Task: estimate the DFT-PBEsol result for Li<sub>2</sub>PdGa in F-43m, cubic (remark: not checked against measurements).
Answer: G/A (ballistic) across (001) 0.947 ×10¹⁵ S/m², G/A (ballistic) across (110) 0.899 ×10¹⁵ S/m², G/A (ballistic) across (111) 0.913 ×10¹⁵ S/m² and average Sharvin conductance per unit area over all plane orientations 0.919 ×10¹⁵ S/m²

Q: What does r2SCAN+rVV10 give for a regular Si-O bond near the interface of SiO2 on GaN(1-100) (1.3 Å into the amorphous SiO2 from interface 1, total charge 0, reaction: Si-O + H2 → Si-H + H-O) (remark: one path at one site in one model; not checked against measurements)?
A: The energy barrier from the initial state to the transition state is 2.88 eV, the reverse reaction barrier is 1.34 eV and the total-energy change from initial to final state is 1.55 eV.

Task: estimate the HSE06 (partly with r2SCAN force constants) + Boltzmann transport (3- and 4-phonon and isotope scattering) result for bixbyite indium oxide in Ia-3, cubic (RTA, 300 K).
Answer: 10% accumulation frequency of the lattice thermal conductivity 0.46 THz, 50% accumulation frequency of the lattice thermal conductivity 1.6 THz and 90% accumulation frequency of the lattice thermal conductivity 4.0 THz

Q: What does scalar-relativistic r2SCAN give for an isolated pair of neutral Ni and Sr atoms (lowest electronic state found, spin-unrestricted)?
A: The number of spin-up minus spin-down electrons with the atoms 0.6 Å apart is 2, the number of spin-up minus spin-down electrons with the atoms 0.7 Å apart is 0.00, the number of spin-up minus spin-down electrons with the atoms 0.8 Å apart is 0.00, the number of spin-up minus spin-down electrons with the atoms 0.9 Å apart is 0.00, the number of spin-up minus spin-down electrons with the atoms 1 Å apart is 0.00 and the number of spin-up minus spin-down electrons with the atoms 1.1 Å apart is 0.00.